Within vdW-DF-cx, NbKCsFrO4 [I-4] (remark: doubtful: the cell and its end members may not have kept one structure) is found to have an energy of mixing from FrK2NbO4 and FrCs2NbO4 in the I-42m structure of -0.593 meV/atom.